First-principles data

* DyPt2Si2 in I4/mmm: r2SCAN (remark: 4f levels left out) calculated band-gap energy (incl. SOC) 0.00 eV
* Pd₆InSb in P6̄m2, no. 187: HSE06 calculated band-gap energy (incl. SOC) 0.00 eV
* VW₂Ru₉ in P4/mmm, no. 123: r2SCAN calculated band-gap energy (incl. SOC) 0.00 eV
* Ca₂Pt₂Ge in C2/c, no. 15: r2SCAN calculated band-gap energy (incl. SOC) 0.00 eV
* Ti₂Ta₅ in I4/mmm, no. 139: r2SCAN calculated band-gap energy (incl. SOC) 0.00 eV
* AmCmV2O8 in I-4m2: r2SCAN calculated band-gap energy (incl. SOC) 0.43 eV
* ScAgInSn in Pmmm, no. 47: r2SCAN calculated band-gap energy (incl. SOC) 0.00 eV
* Sc₄RuPt₃ in P4/mmm, no. 123: r2SCAN calculated band-gap energy (incl. SOC) 0.00 eV
* Cr2FeIr6 in Fmmm: r2SCAN calculated band-gap energy (incl. SOC) 0.00 eV
* CaMg₅Sn₆ in C2/m, no. 12: r2SCAN calculated band-gap energy (incl. SOC) 0.00 eV
* Ba₂AuSb in P4/mmm, no. 123: HSE06 calculated band-gap energy (incl. SOC) 0.00 eV
* Ba₂Cu₃CmO₆ in P4/mmm, no. 123: r2SCAN calculated band-gap energy (incl. SOC) 0.00 eV
* Y₄SiTeS₂ in P2/m, no. 10: HSE06 calculated band-gap energy (incl. SOC) 0.00 eV
* SrAu₂InGa in I4̄m2, no. 119: r2SCAN calculated band-gap energy (incl. SOC) 0.00 eV
* V₅IrPt₄ in P4/mmm, no. 123: r2SCAN calculated band-gap energy (incl. SOC) 0.00 eV
* BaSrSn₂Sb in Imm2, no. 44: r²SCAN+rVV10 calculated band-gap energy (incl. SOC) 0.00 eV